Calculated properties

| crystal | system | theory | remark | result |
|---|---|---|---|---|
| the gas-phase reaction Ge(iPr)4 → Ge(iPr)3 + iPr | - | a collision-limit estimate on ωB97M(2)//PBE0-D3(BJ) | not checked against measurements | log10 of the upper limit to the high-pressure-limit rate constant (s⁻¹) at 200 °C -12.1; log10 of the upper limit to the high-pressure-limit rate constant (s⁻¹) at 300 °C -6.3; log10 of the upper limit to the high-pressure-limit rate constant (s⁻¹) at 400 °C -2.2 |
| an adatom of C on free-standing monolayer 2H-MoTe2 | - | r2SCAN+rVV10 + spin-orbit coupling | the same atoms are lower as another defect; such values missed their lab check | (+2/+1) double donor level above the valence band -0.33 eV; (+2/+1) double donor level below the conduction band 1.37 eV; defect level ε(+2/+1) with respect to the vacuum level -5.28 eV; (+1/0) donor level above the valence band 0.29 eV; (+1/0) donor level below the conduction band 0.75 eV; defect level ε(+1/0) with respect to the vacuum level -4.65 eV |
| gas-phase dissociation RuCpEt(CO)⁺ → RuEt(CO) + Cp⁺ | - | ωB97M-V//ωB97X-D3(BJ) | not checked against measurements | energy of dissociation at 0 K 5.38 eV |
| regular Hf-O bond near the a-HfO₂/a-SiO₂ interface | 2.1 Å into the amorphous HfO2 from interface 1, total charge 0, reaction: among the atoms of Hf-O + NH3, a step that breaks Hf-O, Hf-O, Hf-O, Hf-O, Hf-O, Hf-O, Hf-O and N-H and forms Hf-O, Hf-N, Hf-O and O-H | RPBE | one path at one site in one model; an end point may not be fully relaxed; not checked against measurements | initial-state energy relative to the isolated neutral site and gas-phase NH₃ 0.69 eV; energy of the reaction-path end point relative to the neutral site and NH₃ at infinite separation 3.23 eV |
| CH3CHCH3 adsorbed on Si/Ti-terminated C54-TiSi2(131) (axes a < b < c) | - | r2SCAN+rVV10//rev-vdW-DF2 | the same calculation in rev-vdW-DF2 missed its lab check | formation energy (reference species: CH₄(g), H₂(g)) 1.29 eV |
| amorphous indium gallium zinc oxide with an atomic ratio of In:Ga:Zn = 1:3:2 | Ga atom (bonded to 4 O at 1.81 to 1.93 Å), defect-free, melt-quenched sample 2 | LAK on r2SCAN geometries | such values missed their lab check; a learned potential made the glass | C_Q(⁷¹Ga) 19.1 MHz |
| bare Mo(110) | O atom (in O2Ru; bonded to Ru, and to 3 Mo of the surface; one of 2 alike) of reacted RuO4 (split into ORu (on Mo) and 3 × O (on Mo)), coverage 0.89 per nm² | RPBE ΔSCF on r2SCAN+rVV10 geometries | its lab check passed, but had no case like this; other products may be lower | O 1s XPS peak position on a Fermi-referenced binding-energy scale calibrated with one measured line 530.63 eV |
| amorphous indium gallium zinc oxide with an atomic ratio of In:Ga:Zn = 1:3:6 | O atom (bonded to 1 Ga and 2 Zn; to 1 Ga and 3 Zn without the defect; 2.97 Å from the defect) at interstitial H (charge +1; as a hydroxyl; nearest metals Zn at 2.5 Å, Zn at 2.7 Å, In at 2.7 Å, Zn at 2.7 Å and Ga at 2.8 Å) | HSE06 on r2SCAN geometries | such values missed their lab check; a learned potential made the glass; includes a lasting rearrangement of the glass | C_Q (e²qQ/h) of ¹⁷O 3.98 MHz |